Computed values

a-SiO2 terminated by OH at an areal density of 4.1 nm⁻², band of the Si-C stretch of CH3 bonded to Si (mixed with the motion of the slab's own bonds; one mode per cell) at the reacting site after the step O-H* + SiMe3Cl → O-SiMe3* + HCl, cell area 1.5 nm² by r2SCAN+rVV10 (remark: one small patch, and a learned potential made the glass; the product may have lower forms; less sure, as it couples to atoms that were held) => share of the assigned vibration in the band 19 %